Calculated properties

Formula & Symmetry & Method & Result \\
\hline
Cd$_{2}$Be$_{5}$S$_{7}$ & R3m, #160 & PET-OMat-S (machine-learned potential) & C$_{44}$ 33.91 GPa; polycrystalline Poisson's ratio ν (Hill average) 0.271; longitudinal sound velocity v$_{l}$ (polycrystalline) 6.151 km/s; transverse wave speed c$_{T}$ in a polycrystalline solid 3.446 km/s; Debye temperature from elastic constants 440.8 K \\
Zr$_{3}$Te$_{2}$Se & C2/m, #12 & r2SCAN+D3(BJ) & DOS near E$_{F}$ (about ±0.4 eV) 0.533 states/eV per atom \\